BEEF-vdW run on MgCdHgZnS₄ (Pm, No. 6) finished: wavenumber of the lowest-lying optical phonon at the Brillouin zone centre (negative if imaginary) = 31.44 1/cm